Simulation summary

* Ca1 Ge1 Si1(11$\bar{2}$0) surface (R3m), 9.7 Å thin film: DFT (r2SCAN) CBM depth below vacuum 3.15 eV
* As4 Fe1 Li4 Mn3 O16 (Pm): hybrid DFT (HSE06) (remark: not the ground state; doubtful: it includes the strain energy of another functional's geometry) mixing energy relative to LiMnAsO$_4$ and LiFeAsO$_4$ in the Pnma structure 0.629 meV atom⁻¹